First-principles data

TM run on W3Pd2 (space group I4/mmm), (110)-plane biaxial strain: +1% finished: density of states N(E) averaged over approximately EF ± 0.2 eV = 0.758 states/eV per atom
HSE06 run on Mg2Y3In (space group P-3m1) finished: density of states N(E) averaged over approximately EF ± 0.2 eV = 0.611 states/eV per atom
PBEsol+SOC run on Hf2CAs (space group P63/mmc), (0001)-plane biaxial strain: +2% finished: density of states N(E) averaged over approximately EF ± 0.2 eV = 0.492 states/eV per atom, E(ε) − E(0) = 9.579 meV/atom, mean biaxial stress (tension positive) = 5.126 GPa
HSE06 run on Cu, ε_[001] = +3%, uniaxial finished: density of states N(E) averaged over approximately EF ± 0.2 eV = 0.219 states/eV per atom, average vF = 14.89 10⁵ m/s
PBEsol run on α-Ti2O3, ε_[1-100] = +1.5%, uniaxial finished: density of states N(E) averaged over approximately EF ± 0.2 eV = 0.548 states/eV per atom, E(ε) − E(0) = 1.445 meV/atom, applied uniaxial stress (σ > 0 for tension) = 3.471 GPa
PBEsol run on LaYSbAs (space group R3m) finished: density of states N(E) averaged over approximately EF ± 0.2 eV = 0.159 states/eV per atom, average vF = 5.762 10⁵ m/s, polycrystalline shear modulus in the Voigt-Reuss-Hill approximation = 38.52 GPa, polycrystalline Young's modulus (Hill) = 97.25 GPa, c11 = 114.7 GPa, c12 = 35.95 GPa
LDA+SOC run on Ru3Ge (space group Fm-3m) finished: density of states N(E) averaged over approximately EF ± 0.2 eV = 1.648 states/eV per atom, largest atomic spin magnetic moment = 0.536 μ_B, largest magnitude of the atomic orbital moment μL = 0.029 μ_B
r2SCAN+D3(BJ) run on VTiMoS6 (space group P3m1), constrained to the WTiMoS6 lattice (remark: doubtful: the average over energy may be far from the value at the Fermi level itself, and can even change the other way) finished: density of states N(E) averaged over approximately EF ± 0.2 eV = 0.239 states/eV per atom